Calculated properties

PBEsol on HSE06 geometries predicts that Be on Al's site next to Ge on Al's site in wurtzite AlN (P63mc) (charge +1, spin 1/2, about C1 symmetry, nucleus: N with 3 Al at 1.88 to 1.89 Å, with the most spin) has an isotropic ¹⁴N hyperfine coupling a of 15.2 MHz, an axial ¹⁴N hyperfine coupling b (A∥ = a + 2b) of 27.5 MHz, a quadrupole coupling eQVzz/h of ¹⁴N of 4.48 MHz and a net spin on the atom (in its Voronoi cell) of 0.599 electrons.

PBEsol on HSE06 geometries predicts that Be(B)-Be(B) in h-BN (at the measured lattice, charge -1, spin 1/2, about C2 symmetry, nucleus: N with 1 B at 1.41 Å and 2 Be at 1.58 Å, with the most spin) has an isotropic ¹⁴N hyperfine coupling a of 9.81 MHz, an axial ¹⁴N hyperfine coupling b (A∥ = a + 2b) of 27.1 MHz, a quadrupole coupling eQVzz/h of ¹⁴N of 4.84 MHz and a net spin on the atom (in its Voronoi cell) of 0.543 electrons.